First-principles data

At the MS2 level, Al2PSb in P3m1, #156 (constrained to the Al2PAs lattice) (remark: doubtful: the gap is so narrow that the bands may be crossed or inverted) shows a calculated smallest direct gap of 1.048 eV. According to r²SCAN, YAlO3 in R32 has an electron effective mass of 0.56 electron masses. At the r²SCAN level, PbHgS2 in R-3m, #166 (external pressure of 6 GPa) shows a volume of 21.9 Å³ per atom. According to HSE06@PBE, MgCd3Te4 in Cm has a calculated band gap of 1.88 eV. At the LDA level, LaScAl2O6 in Imm2, #44 shows a hole mass (harmonic mean over directions) of 1.078 m_e. According to r²SCAN, CdHgTe2 in P3m1, #156 has an elastic constant C33 of 70.87 GPa, an elastic constant C44 of 11.30 GPa, a Poisson's ratio (Hill average) of 0.347, a longitudinal speed of sound in a polycrystal of 2.959 km/s, a transverse speed of sound in a polycrystal of 1.433 km/s and an elastic Debye temperature of 146.1 K. According to PBEsol, GeSc2SeTe3 in Imm2 (remark: doubtful: the gap is so narrow that the bands may be crossed or inverted) has a calculated band gap of 0.10 eV. According to r2SCAN+SOC, NaLaZr2O6 in P4/mmm (at 12 GPa) has a volume of 13.1 Å³ per atom. According to HSE06+D3(BJ)-ATM, HfZr3Se8 in P-3m1, #164 ((0001) plane strained biaxially by +1.6%) (remark: doubtful: the step to a band edge, which was taken from another method's bands, may not hold here) has a calculated band gap of 0.74 eV. At the HSE06@PBE level, Sn3S4Se2 in Cm, #8 ((001) plane strained biaxially by -1.5%) shows a calculated band gap of 1.50 eV. According to MACE-MPA-0 (machine-learned potential), In3Na5O4 in I4/mmm, #139 has a volume of 17.4 Å³ per atom. At the PW91 level, a sheet of InTe (+1% biaxial strain in its plane) shows an electron affinity of 4.23 eV. At the PBEsol level, LaBiAl2O6 in Imm2, #44 shows an electron effective mass of 0.35 electron masses. According to PET-OMat-S (machine-learned potential), Nb3WC2 in Cm, #8 (-0.5% [001] uniaxial strain) has a volume of 13.8 Å³ per atom. At the PBE level, ZnSiN2 in P3m1 (remark: doubtful: it includes the strain energy of another functional's geometry) shows a formation energy of -0.40 eV per atom. At the PET-OMat-S (machine-learned potential) level, WTaAl10 in P312, #149 shows a lowest optical phonon at the zone centre (negative if imaginary) of 118.6 cm⁻¹.